Calculated properties

Task: estimate the PBEsol on rescaled r²SCAN geometries result for (001) cleavage with Ta replacing Mo atoms at the fracture plane in tetragonal MoSi2 (space group I4/mmm) (C11b structure, 2.44 Ta per nm² or 1 per 4 primitive cells of the plane, neutral cell, cut between atomic planes 1.33 Å apart, with Si outermost on both sides) (remark: not checked against measurements).
Answer: change in the rigid work of separation per Ta atom (from the pure crystal's) -0.07 eV, peak traction (in rigid separation, estimated at r2SCAN's peak opening) 35.3 GPa and relative change in the peak traction (from the pure crystal's, estimated at r2SCAN's peak opening) -1.5 %